- TS of Cd-Se bond scission in Cd(OH)(H₂O)₂-SeH (CdSe cluster model) via acid hydrolysis by H₃O⁺ in aqueous solution, 3 further explicit waters, etchant at 1 mol/L, hydrolysis; at this point: 2 Cd-O bonds form and Cd-Se breaks: B3LYP-D4/C-PCM (remark: a structure keeps a stray imaginary mode) Cd-Se distance (bond to the leaving group) 3.395 Å, magnitude of the imaginary frequency 63 cm-1